Computed values

* AlB4P3As2 (space group R3m): HSE calculated minimum direct band gap 2.493 eV
* Si₂Te (space group No. 63), pressurized to 2 GPa: r2SCAN+rVV10 unit-cell parameter a 3.934 Å, unit-cell edge length b 19.76 Å, cell length c 3.808 Å, density ρ 4.124 g/cc, ⟨d_NN⟩ 2.402 Å
* HfNiC (space group P-62m): SevenNet-l3i5 (machine-learned potential) average volume per atom 11.4 Å3/atom
* SrMg₂Ti₂O₇ (space group No. 44), uniaxial [100] strain of -3%: GGA-PBEsol (remark: without LO-TO splitting) highest Γ-point phonon frequency 764 cm⁻¹
* CaMgVI6 (space group P312), +1% biaxial strain in the (0001) plane: HSE06+D3 highest spin magnetic moment among all atomic sites 2.680 μB, E_strain 1.462 meV atom⁻¹, average in-plane stress (σ_xx + σ_yy)/2 (tensile > 0) 0.476 GPa
* Ti₂Ag₂Cu₂InAl (space group No. 115): GGA-PBEsol bulk modulus B 132 GPa
* Ge₃TiO₈ (space group No. 10), at the lattice parameters of Ge₃SiO₈: r²SCAN ⟨d_NN⟩ 1.853 Å, average Ti-site bond length (6 nearest neighbors) 1.906 Å
* NbIrPb (space group No. 216): PET-OMat-S (machine-learned potential) average volume per atom 21.1 Å3/atom